Computed values

melt-quenched amorphous InGaZnO<sub>4</sub> (quench rate 3 K/ps), Zn atom (bonded to 4 O at 1.98 to 2.01 Å), defect-free, quenched sample 8 by LAK on r2SCAN geometries (remark: such values missed their lab check; a learned potential made the glass) -> quadrupole coupling C_Q of ⁶⁷Zn -12.6 MHz